Simulation summary

When the initial uptake of (2,4-dimethylpentadienyl)(ethylcyclopentadienyl)ruthenium after the inhibitor ethanol (100 Pa; a full layer wherever it stays) on bare TiN(100) vs. amorphous SiO$_2$ (4.1 OH nm⁻²) (precursor at 10 Pa) is calculated with transition-state theory on rev-vdW-DF2//r2SCAN+rVV10 (no better than guessing on published processes) (remark: this method missed its lab check on sticking probabilities; first steps on ideal surfaces, not a film's selectivity; one patch of a glass that a learned potential made; the slab has a lower form; this approach missed its lab check on selectivity; uptake on SiO2 is rough; uptake on TiN(100) is rough), the log10 of the uptake rate on TiN(100) over that on SiO2 (250 °C) is -57.2 and the log10 of the uptake rate on TiN(100) over that on SiO2 (350 °C) is -49.0.